First-principles data

Formula  Case  Method  Remark  Quadrupole coupling C_Q of ²H [MHz]  Field-gradient asymmetry η
low-density non-crystalline InGaZnO4 (mass density 5.53 g/cm³)  H atom (neighbours Zn at 1.63 Å (which has 3 O), Zn at 1.71 Å (3 O); nearest O at 2.60 and 2.69 Å) at interstitial H (charge -1; as H on metal; nearest metals Zn at 1.6 Å, Zn at 1.7 Å, Zn at 2.5 Å, Zn at 2.9 Å and Zn at 3.1 Å)  r2SCAN meta-GGA  such values missed their lab check, which had only other elements; a learned potential made the glass; usually not the lowest form at this charge; includes a lasting rearrangement of the glass  0.053  0.72
amorphous In-Ga-Zn oxide (In:Ga:Zn = 1:3:2)  H atom (of a hydroxyl; nearest O at 0.995 and 1.63 Å; its O has Ga at 1.90 Å (which has 4 O), Ga at 1.96 Å (4 O)) at an O vacancy holding two H (charge +2; as one H on metal and a hydroxyl; the missing O was bonded to 2 In and 1 Ga; nearest metals Ga at 1.9 Å, In at 2.1 Å, In at 2.2 Å, Ga at 3.2 Å and Ga at 3.2 Å)  HSE06 on r2SCAN geometries  such values missed their lab check, which had only other elements; a learned potential made the glass  0.202  0.10
amorphous multicomponent oxide with In, Ga and Zn cations in a mole ratio of 3:1:2  H atom (of a hydroxyl; nearest O at 0.972 and 2.37 Å; its O has In at 2.32 Å (which has 6 O), In at 2.34 Å (6 O), In at 2.36 Å (6 O)) at interstitial H (charge +1; as a hydroxyl; nearest metals In at 2.6 Å, In at 2.6 Å, In at 2.7 Å, In at 3.1 Å and In at 3.3 Å)  r2SCAN meta-GGA  such values missed their lab check, which had only other elements; a learned potential made the glass  0.289  0.03
amorphous In-Ga oxide (In:Ga = 3:1)  H atom (of a hydroxyl; nearest O at 0.984 and 1.92 Å; its O has In at 2.12 Å (which has 5 O), In at 2.23 Å (6 O), In at 2.25 Å (6 O)) at interstitial H (charge -1; as a hydroxyl; nearest metals In at 2.6 Å, In at 2.6 Å, In at 2.6 Å, In at 2.8 Å and In at 3.1 Å)  LAK on r2SCAN geometries  such values missed their lab check, which had only other elements; a learned potential made the glass; it may ionize in a larger cell; metals trap two of the electrons, and in HSE06 such forms are almost never as stable as charge +1; includes a lasting rearrangement of the glass  0.235  0.03
amorphous In-Ga-Zn oxide (In:Ga:Zn = 2:1:3)  H atom (of a hydroxyl; nearest O at 1.012 and 1.53 Å; its O has Zn at 1.98 Å (which has 4 O), In at 2.17 Å (4 O), In at 2.21 Å (6 O)) at interstitial H (charge -1; as a hydroxyl; nearest metals Zn at 2.4 Å, Ga at 2.5 Å, In at 2.7 Å, In at 2.7 Å and In at 2.7 Å)  HSE06 on r2SCAN geometries  such values missed their lab check, which had only other elements; a learned potential made the glass; metals trap two of the electrons, and in HSE06 such forms are almost never as stable as charge +1; includes a lasting rearrangement of the glass  0.162  0.04
amorphous multicomponent oxide with In, Ga and Zn cations in a mole ratio of 5:1:3  H atom (of a hydroxyl; nearest O at 1.002 and 1.69 Å; its O has In at 2.09 Å (which has 6 O), In at 2.15 Å (6 O)) at interstitial H (charge +1; as a hydroxyl; nearest metals In at 2.5 Å, In at 2.5 Å, In at 3.0 Å, In at 3.0 Å and In at 3.0 Å)  LAK on r2SCAN geometries  such values missed their lab check, which had only other elements; a learned potential made the glass  0.188  0.13
amorphous multicomponent oxide with In, Ga and Zn cations in a mole ratio of 3:1:1  H atom (neighbours Zn at 1.76 Å (which has 3 O), In at 1.91 Å (5 O), In at 2.01 Å (5 O); nearest O at 2.49 and 2.57 Å) at an O vacancy holding one H (charge -1; as H on metal; the missing O was bonded to 2 In and 1 Zn; nearest metals In at 1.6 Å, In at 2.1 Å, In at 2.2 Å, Zn at 2.6 Å and Zn at 3.1 Å)  r2SCAN meta-GGA  such values missed their lab check, which had only other elements; a learned potential made the glass; it may ionize in a larger cell; metals trap two of the electrons, and in HSE06 such forms are almost never as stable as charge +1  -0.047  0.12
amorphous multicomponent oxide with In, Ga and Zn cations in a mole ratio of 4:2:3  H atom (neighbours In at 1.92 Å (which has 5 O), In at 2.28 Å (5 O), In at 2.34 Å (5 O); nearest O at 2.63 and 2.74 Å) at an O vacancy holding one H (charge +1; as H on metal; the missing O was bonded to 3 In and 1 Zn; nearest metals In at 2.1 Å, In at 2.3 Å, Zn at 2.3 Å, In at 2.4 Å and Zn at 3.2 Å)  HSE06 on r2SCAN geometries  such values missed their lab check, which had only other elements; a learned potential made the glass  0.026  0.21
amorphous In-Ga-Zn oxide (In:Ga:Zn = 1:1:2)  H atom (neighbours Ga at 1.66 Å (which has 3 O), Zn at 1.77 Å (3 O); nearest O at 2.79 and 2.84 Å) at an O vacancy holding one H (charge +1; as H on metal; the missing O was bonded to 1 Ga and 2 Zn; nearest metals Ga at 1.8 Å, Zn at 2.0 Å, Zn at 2.5 Å, Zn at 3.5 Å and Zn at 3.7 Å)  LAK on r2SCAN geometries  such values missed their lab check, which had only other elements; a learned potential made the glass  0.070  0.27
amorphous oxide of In and Zn in the atomic ratio 1:1  H atom (of a hydroxyl; nearest O at 0.986 and 1.74 Å; its O has In at 2.16 Å (which has 6 O), In at 2.18 Å (5 O)) at interstitial H (charge -1; as a hydroxyl; nearest metals In at 2.6 Å, In at 2.6 Å, Zn at 2.7 Å, In at 2.7 Å and In at 2.9 Å)  r2SCAN meta-GGA  such values missed their lab check, which had only other elements; a learned potential made the glass; it may ionize in a larger cell; metals trap two of the electrons, and in HSE06 such forms are almost never as stable as charge +1  0.235  0.07